Computed values

We ran HSE06 ΔSCF on r²SCAN+rVV10 geometries on an N atom (in F2N; bonded to 2 F, and to N of the surface) of reacted NF3 (split into F2N (on N) and F (on Hf)) on aminated monoclinic HfO2(001), with 3.8 bridging NH2 and 3.8 bridging OH per nm² (coverage 0.95 per nm²) (remark: its lab check passed, but had no case like this; the surface is metastable, as it has a lower form; other products may be lower; less sure, as electrons probably drifted into a level that the hole pulls down) and found that its N 1s core ionization energy (relative to the vacuum level of the surface with no adsorbate, calibrated using one experimental peak) is 410.37 eV.
When a single interstitial Pd atom in a-Ru37Ta37N26 (relaxed from the largest voids, site-averaged) is calculated with PBEsol on r²SCAN geometries (remark: not checked against measurements; a learned potential made the glass), the insertion energy relative to bulk Pd is 0.62 eV.
When the gas-phase protolysis SiH2I2 + CH3SH → SiHI2SCH3 + H2 is calculated with r²SCAN-D4//ωB97X-D3(BJ), the enthalpy change of the reaction at 298 K is -60.6 kJ/mol.
We ran ωB97X-D3(BJ) on the transition state for the gas-phase protolysis reaction SiHF(CH3)2 + HF → SiHF2CH3 + CH4 (S = 0 pathway) and found that its imaginary-mode wavenumber (magnitude) is 920 1/cm, its Si···H separation in the additional bonding contact between the reactants is 1.79 Å, its MBO of the extra Si–H bond between the two reactants is 0.15 and its total Hirshfeld charge of the reactant 1 fragment is 0.11 e.
We ran PBEsol on HSE06 geometries on a H_i-Mg_Al pair in θ-Al2O3 (charge -1, spin 1/2, on the Al site with 6 O at a mean 1.93 Å, about C1 symmetry, nucleus: Mg with 6 O at 1.97 to 2.12 Å, part of the defect, 2.52 Å from the atom with the most spin) (remark: this charge is never the stable one; the isotropic part lacks core polarization) and found that its A_iso(²⁵Mg) is 0.84 MHz and its ²⁵Mg axial hyperfine parameter b (A∥ = a + 2b) is -0.14 MHz.
We ran HISS on Si on Ga's site near the interface of Si3N4 on the polar faces of GaN (3.3 Å into the GaN from interface 1, the Ga face, (0001), of GaN against Si3N4) (remark: one site in one model; shallow levels aren't counted) and found that its thermodynamically stable charge state for EF at the GaN valence band maximum is 1 e and its thermodynamically stable charge state at EF = E_CBM in GaN is -1 e.
We ran r²SCAN+rVV10 on a gain peak (mostly the C-H stretch of CH2 bonded to two C; the lower in wavenumber of 2 such) in the infrared difference spectrum (after less before, reacting groups only, field normal to the surface, 20 cm-1 line width) of the step Ru(EtCp)2 → C14H17Ru* + H* (Ru(EtCp)2 dissociates at a C-H bond of an ethyl's CH3) on Ir(111), with a quarter layer of O in fcc hollows (2×2) (1.0 nm² cell) (remark: not checked against measurements; the product may have lower forms) and found that its integrated absorption intensity A gained per cell, as for one IR line of equal height is 15 km/mol.
When the band of the Hf-O stretch of OH bonded to Ga and Hf (one mode per cell) at the reacting site after the step O-H* + HfCl4 → O-HfCl3* + HCl on amorphous InGaZnO4 with 6.9 OH per nm² (1.2 nm² cell) is calculated with r²SCAN+rVV10 (remark: such values missed their lab check in r2SCAN+rVV10; one small patch, and a learned potential made the glass; the product may have lower forms), the harmonic wavenumber is 466 1/cm and the harmonic band position after H → D exchange is 440 1/cm.
We ran rev-vdW-DF2 on Hf/N-terminated HfN(100) with adsorbed Hf(HBr)NBr2 and found that its intra-adsorbate Hf–N bond length is 1.86 Å.
We ran PBEsol on r²SCAN+rVV10 geometries on a shorted capacitor of polar (Pca21) HfO2 (001) between Cu(111) electrodes (8 cation planes thick, fcc Cu strained to fit the film, abrupt single-domain model, polarization counted from cubic fluorite) (remark: not checked against measurements; the electrode is strained by up to 5.3%) and found that its out-of-plane electric field Ez inside the film (negative if antiparallel to P) is 3.3 MV/cm.
When vacancy-compensated Zn-doped Pca2₁ Hf0.5Zr0.5O2, Zn on 3.12% of cation sites and vacancies on 1.56% of O sites ((111)-oriented film at 0% epitaxial strain, biaxial, one Zr16Hf15ZnO63 special quasirandom structure, uniform switching in which polar layers become spacers and vice versa) is calculated with r²SCAN+rVV10 (remark: not checked against measurements), the transition-state energy for polarization switching, relative to the initial polar state is 55.9 meV per formula unit, the energy of the polarization-reversed state with respect to the starting state, for a fixed dopant arrangement is 17.4 meV per formula unit, the Ps = ΔP/2 along the c axis is 50.3 μC/cm² and the Ps along the film normal is 29.3 μC/cm².
We ran rev-vdW-DF2//r²SCAN+rVV10 on the reaction Si-H* + P(NMe2)3 → Si-P(NMe2)2* + HNMe2 (ligand exchange on a hydrogen-ended surface) on H-terminated Si(100)-(2×1) with one H per dimer atom (periodic cell with a 1.18 nm² cross section) (remark: not checked against measurements) and found that its intrinsic activation energy (adsorbed state to transition state) is 0.96 eV, its E(TS) − E(separated reactants) is 0.43 eV and its overall Ea (max. rise from any state to a later state, incl. desorption) is 0.96 eV.